{"formula": "AgC4Cs4Rh", "sg": "P-3m1", "xc": "PET-OMat-S (machine-learned potential)", "bulk modulus B [GPa]": 28}
{"formula": "OPb", "case": "nanosheet, on the lattice of SnO", "xc": "PET-OMAD-S (machine-learned potential)", "max. Γ phonon freq. (computed cell) [cm⁻¹]": 479.6}